DFT results

the reaction CHNH2* → CHNH* + H* on Al/Cu-terminated η2-CuAl(001) (axes b < c < a) was studied in r²SCAN+rVV10//rev-vdW-DF2 (remark: not checked against measurements), where its reaction energy with each species adsorbed separately equals -0.17 eV.
A C atom (bonded to 3 H and Si; one of 3 alike) of gaseous chlorotrimethylsilane (SiMe3Cl) (molecule in isolation) was studied in all-electron r²SCAN ΔSCF on r²SCAN+rVV10 geometries, where its C 1s BE shift from C with 4 bonded H neighbors in CH4 vapor equals -0.70 eV.
An N atom (in a molecule with no bond to the surface; bonded to H, C and Si; accepting an H bond from O) of intact adsorbed SiH2(NHtBu)2 on hydroxylated α-Al2O3(0001) surface with 15.3 bridging OH groups per nm² (areal coverage of 0.73 per square nanometer) was studied in r²SCAN ΔSCF on r²SCAN+rVV10 geometries (remark: not checked against measurements), where its core-level N 1s binding-energy shift (relative to N bonded to H, C and Si in gaseous SiH2(NHtBu)2) equals -0.68 eV, its initial-state part of the N 1s shift (relative to N bonded to H, C and Si in gaseous SiH2(NHtBu)2) equals 0.18 eV and its final-state (screening) part of the N 1s shift (relative to N bonded to H, C and Si in gaseous SiH2(NHtBu)2) equals -0.86 eV.
Within RPBE//rev-vdW-DF2, adsorbed Ni(CH3)Cl on Al-terminated NiAl(100) (remark: the same calculation in rev-vdW-DF2 missed its lab check) is found to have a formation energy relative to Ni(s), CH4(g), HCl(g) and H2(g) of -1.68 eV.